First-principles data

NiSn₂ (Fm-3m, no. 225) | PBEsol+DMFT | maximum dynamically screened moment of a d shell in the paramagnetic state: 0.038 μ_B | largest unscreened (instantaneous) d-shell local moment: 0.954 μ_B | quasiparticle mass renormalisation: 1.135
Ca2SnSe3 (Immm) | r2SCAN meta-GGA | frequency of the highest optical mode at Γ in the computed cell: 220.5 cm⁻¹
BaCdCu₂Zn (I-4m2, no. 119), using the BaCdAu₂Zn cell parameters | HSE06 hybrid DFT | calculated bandgap: 0.00 eV
Rb₂ICl (Amm2, no. 38) | PET-OMAD-S (machine-learned potential) | isotropic aggregate VS: 1.297 km/s | Debye temperature from elastic constants: 124.7 K
AlNiP (P-6m2, no. 187) | HSE06 hybrid DFT | calculated bandgap: 0.00 eV
Be₃Zn₃TeSe₅ (Cm, no. 8) | r2SCAN meta-GGA | average nearest-neighbor distance around Te (CN = 4): 2.511 Å | average nearest-neighbor distance around Se (CN = 4): 2.366 Å
VCuNi (P-6m2, no. 187), using the VPtNi cell parameters | r2SCAN+rVV10 (remark: doubtful) | maximum local spin moment: 0.192 μ_B
AlInNb₂O₈ (P2, no. 3) | r2SCAN meta-GGA | E_form: -2.76 eV/atom